rMS-RPBEl run on Fe₂Pt₃Ni₂ [Cm], biaxially strained by -2% in the (010) plane finished: net magnetization = 1.18 Bohr magnetons per atom